First-principles data

mBEEF run on nickel silicide (Ni4Si) [I4/m, no. 87], (110) slab, 11.5 Å film finished: calculated VBM–CBM gap = 0.00 eV
HSE06 run on SnScLaSrO6 [R3, no. 146] finished: calculated VBM–CBM gap = 6.13 eV
HSE06 run on Zn2ZrTi3O10 [Cm] finished: calculated VBM–CBM gap = 4.35 eV
BLYP run on RhCaGeSi2 [I4mm, no. 107], (100) slab, 8.3 Å film finished: calculated VBM–CBM gap = 0.00 eV